Calculated properties

[MACE-MPA-0+D3(BJ) (machine-learned potential)] trigonal N₃Sc₂Y [P3̄m1, trigonal]: G_VRH = 152.1 GPa, Young's modulus (Voigt–Reuss–Hill average) = 359.8 GPa, C11 = 382.9 GPa, C12 = 87.21 GPa, C13 = 89.21 GPa, C33 = 403.4 GPa
[CHGNet 0.3.0 (machine-learned potential)] monoclinic CdCo₂O₃ [Cm, monoclinic]: G_VRH = 18.36 GPa, Young's modulus (Voigt–Reuss–Hill average) = 51.55 GPa, ν (Hill average) = 0.404, polycrystalline P-wave velocity = 4.504 km s⁻¹, polycrystalline transverse sound velocity = 1.807 km s⁻¹, Debye temperature from elastic constants = 254.7 K
[Stillinger-Weber (force field)] trigonal SSeTeZn₃ [P3m1, trigonal]: G_VRH = 36.52 GPa, Young's modulus (Voigt–Reuss–Hill average) = 96.66 GPa, C11 = 162.9 GPa, C12 = 77.26 GPa, C13 = 56.72 GPa, C33 = 126.2 GPa
[PET-OMat-S (machine-learned potential)] tetragonal AlCNTi [P4/mmm, tetragonal]: G_VRH = 144.5 GPa, Young's modulus (Voigt–Reuss–Hill average) = 362.1 GPa, C11 = 476.4 GPa, C12 = 123.2 GPa, C13 = 159.8 GPa, C33 = 365.1 GPa
[PBEsol] trigonal LaLuO₃ [P3m1, trigonal]: G_VRH = 32.22 GPa, Young's modulus (Voigt–Reuss–Hill average) = 89.57 GPa, C11 = 224.8 GPa, C12 = 153.2 GPa, C13 = 90.56 GPa
[PBEsol] cubic F₃MgNa: G_VRH = 44.48 GPa, Young's modulus (Voigt–Reuss–Hill average) = 111.2 GPa, energy relative to the Pnma phase = 43.55 meV/atom, ν (Hill average) = 0.249, polycrystalline P-wave velocity = 6.774 km s⁻¹ [experiment: F3MgNa (perovskite, Pnma): shear modulus 46.7 GPa (298 K, Voigt-Reuss-Hill average)]
[PET-OMAD-S (machine-learned potential)] orthorhombic AlAsPSb [Pmm2, orthorhombic]: G_VRH = 30.36 GPa, Young's modulus (Voigt–Reuss–Hill average) = 76.33 GPa, ν (Hill average) = 0.257, polycrystalline P-wave velocity = 4.335 km s⁻¹, polycrystalline transverse sound velocity = 2.478 km s⁻¹, Debye temperature from elastic constants = 295.4 K
[PET-OMAD-S (machine-learned potential)] trigonal BiGa₂InP₂ [P3m1, trigonal]: G_VRH = 24.63 GPa, Young's modulus (Voigt–Reuss–Hill average) = 64.59 GPa, C11 = 91.63 GPa, C12 = 41.68 GPa, C13 = 34.53 GPa, C33 = 108.4 GPa